Crystal, Case, Method, Remark, ΔBE(O 1s) relative to the O mean in the defect-free film [eV]
amorphous InGaZnO4 of low density (5.53 g/cm³), "O atom (neighbours Zn at 1.98 Å (which has 4 O), Zn at 1.99 Å (4 O), In at 2.08 Å (5 O), In at 2.38 Å (4 O); 3.69 Å from the defect) at an O vacancy holding one H (charge -1; as H on metal; the missing O was bonded to 3 In and 1 Zn; nearest metals In at 1.7 Å, Zn at 2.0 Å, In at 2.5 Å, In at 2.7 Å and In at 2.8 Å)", r2SCAN ΔSCF, "not checked against measurements; a learned potential made the glass; it may ionize in a larger cell; metals trap two of the electrons, and in HSE06 such forms are almost never as stable as charge +1; without the cell's charged background, about 0.2 eV higher per unit of positive charge", -0.59